Computed values

OH-terminated α-cristobalite SiO2(101) with 4.9 single Si-OH groups per nm², band of the bend of CH bonded to two C and Ru (mixed with the C-C stretch of CH bonded to two C and Ru; the 4th highest in wavenumber of 6 such; 2 modes per cell) at the reacting site after the step O-H* + RuCpEt(CO)2 → O-Ru(C5H5)(CO)2* + C2H6, 1.6 nm² supercell
functional: rev-vdW-DF2
remark: such values missed their lab check in r2SCAN+rVV10; the product may have lower forms
intensity-weighted mean harmonic frequency: 997 1/cm